Simulation summary

## trigonal TaNbSi$_{3}$C$_{5}$ (P3m1, trigonal), -2% uniaxial strain along [1-100]
DFT (r2SCAN) results
mean transverse strain: 0.434 %

## tetragonal Na$_{2}$MnSnSe$_{4}$ (I$\bar{4}$, tetragonal), -1.2% uniaxial strain along [001]
DFT (PBEsol) results
mean transverse strain: 0.361 %

## tetragonal W$_{5}$Mo$_{4}$ (I4/mmm, tetragonal), +3% uniaxial strain along [110]
DFT (r2SCAN) results
mean transverse strain: -0.813 %

## tetragonal BaCu$_{2}$O$_{2}$ (I4$_{1}$/amd, tetragonal), +3% uniaxial strain along [001]
hybrid DFT (HSE06) results
mean transverse strain: -1.409 %

## rhombohedral ordered Mg$_{0.8}$Zn$_{0.2}$S (R3m, rhombohedral), +0.75% uniaxial strain along [11-20]
hybrid DFT (HSE06) results
mean transverse strain: -0.248 %

## Cd5S2Se3 (I4/mmm), -2.4% uniaxial strain along [001]
DFT (r2SCAN) results
mean transverse strain: 0.721 %

## δ′-NbN, +3% uniaxial strain along [11-20]
DFT (r2SCAN) results
mean transverse strain: -0.702 %

## rhombohedral Sr$_{3}$BiO$_{6}$ (R$\bar{3}$, rhombohedral), -1% uniaxial strain along [0001]
DFT (r2SCAN) results
mean transverse strain: 0.197 %